Calculated properties

Crystal	System	Functional	Remark	Result
near-interface H-decorated C_Si defect in the polar-face SiO2/4H-SiC stack	in the 4H-SiC, 1.4 Å away from interface 2 with SiO2, C face (000-1)	HSE06	one site in one model; its depth differs with its charge	net spin moment (charge state +2) 1 μB; largest Hirshfeld spin of one atom, on C (charge state +2) 0.43 μB
interstitial oxygen close to the interface between Al2O3 and GaN(0001)	0.1 Å into the amorphous Al2O3 from interface 2, the N face, (000-1), of GaN against Al2O3, bonded to 3 Al at charge 0, bonded to 3 Al at charge -2	HSE06	one site in one model; the defect moves or rebonds away from this site; its depth differs with its charge	net spin moment (charge state -2) 0.00 μB; length of the O atom's shortest bond, to Al (charge state -2) 1.837 Å; intrinsic atomic orbital (IAO) charge of the O atom (charge state -2) -0.88 e
N vacancy near the interface of SiO2 on polar Al0.25Ga0.75N surfaces	interface 2: N-polar Al0.25Ga0.75N(000-1) against SiO2, site 5.8 Å into Al0.25Ga0.75N with 2 Al and 2 Ga neighbours	HSE06	one site in one model	net spin moment (charge state +2) 1 μB; shortest distance across the vacancy, Ga-Ga (charge state +2) 3.37 Å; largest Hirshfeld spin of one atom, on Ga (charge state +2) 0.19 μB
H interstitial (H_i) near the interface, o-Hf0.5Zr0.5O2(100) on a-Al2O3	0.9 Å into the orthorhombic Hf0.5Zr0.5O2 from interface 2, bonded to 1 O at charge +1, bonded to 1 Al + 1 Hf + 1 Zr at charge -1	HSE06	one site in one model	net spin moment (charge state +1) 0.00 μB; length of the H atom's shortest bond, to O (charge state +1) 0.963 Å; intrinsic atomic orbital (IAO) charge of the H atom (charge state +1) 0.35 e
interstitial O near the interface of amorphous SiO2 on amorphous InGaZnO4	4.7 Å into the amorphous InGaZnO4 from interface 1, bonded to 1 Ga + 1 In + 1 O at charge +2, bonded to 2 Ga + 2 In at charge -2	HSE06	one site in one model	net spin moment (charge state -1) 1 μB; length of the O atom's shortest bond, to Ga (charge state -1) 1.892 Å; intrinsic atomic orbital (IAO) charge of the O atom (charge state -1) -0.78 e; largest Hirshfeld spin of one atom, on O (charge state -1) 0.73 μB
Zn_i near the a-HfO2/a-In3GaZn2O8 interface	0.2 Å into the amorphous HfO2 from interface 2, bonded to 4 O at charge +2	HSE06	one site in one model	net spin moment (charge state +2) 0.00 μB; length of the Zn atom's shortest bond, to O (charge state +2) 1.903 Å; intrinsic atomic orbital (IAO) charge of the Zn atom (charge state +2) 1.56 e
N-decorated V_O near the interface between Al2O3 and cation-terminated In0.5Ga0.5As(001)	0.1 Å into the In0.5Ga0.5As from interface 1, its upper cation-terminated (001) face against Al2O3	HSE06	one site in one model	net spin moment (charge state -1) 0.00 μB; length of the N atom's shortest bond, to Al (charge state -1) 1.792 Å; intrinsic atomic orbital (IAO) charge of the N atom (charge state -1) -1.03 e